{"formula": "amorphous InGaZnO4 (cooled at 3 K/ps)", "case": "Zn atom (bonded to 5 O; 2.61 Å from the defect) at interstitial H (charge -1; as a hydroxyl; nearest metals Ga at 2.2 Å, In at 2.5 Å, Zn at 2.6 Å, Ga at 2.7 Å and Ga at 2.8 Å)", "xc": "r2SCAN", "remark": "not checked against measurements; a learned potential made the glass; it may ionize in a larger cell; metals trap two of the electrons, and in HSE06 such forms are almost never as stable as charge +1; includes a lasting rearrangement of the glass; without the cell's charged background, about 0.2 eV higher per unit of positive charge; with the core hole its sign may differ", "initial-state Zn 1s binding-energy shift (relative to its element's mean in the defect-free film) [eV]": -0.27, "initial-state Zn 1s binding-energy shift (relative to the same atom without the defect) [eV]": -0.01}